DFT results

When H in an interstitial position (H_i) in palladium sulfate (C2/c, monoclinic) is calculated with r2SCAN with HSE06 band edges, the transition level above valence band (+1/0) is 1.96 eV, the transition level below conduction band (+1/0) is 1.20 eV, the transition level above valence band (0/-1) is 2.68 eV and the transition level below conduction band (0/-1) is 0.47 eV. We ran DFT-HSE06 on an O vacancy defect (Vac_O) in K4Er3ScO8 (R-3m, rhombohedral) (Wyckoff position 18h (0.16, 0.84, 0.56)) (remark: further charges may be stable; 4f levels left out) and found that its transition level above valence band (+2/+1) is 2.74 eV, its transition level below conduction band (+2/+1) is 2.76 eV, its transition level above valence band (+1/0) is 4.20 eV and its transition level below conduction band (+1/0) is 1.30 eV.